Q: What does PET-OMat-S (machine-learned potential) give for GdN [Fm-3m] (-1% biaxial strain in the (110) plane)?
A: The strain energy is 3.114 meV per atom and the mean biaxial stress (tension positive) is -3.237 GPa.

Q: What does r2SCAN give for MoNbTaW5 [R3m] (biaxial ε_∥ = -1.6%, (0001) plane)?
A: The strain energy is 11.71 meV per atom and the mean biaxial stress (tension positive) is -7.059 GPa.

Task: estimate the PBE+D3(BJ) result for cubic diamond (carbon) (strained +5.4% in shear between [110] and [001]).
Answer: strain energy 29.64 meV per atom and shear component of the stress tensor 30.63 GPa

Task: estimate the SevenNet-0 (machine-learned potential) result for Ge2NiPdPt2Si2 [Pm] (strained +2.25% in shear between [100] and [001]).
Answer: strain energy 1.087 meV per atom and shear component of the stress tensor 0.987 GPa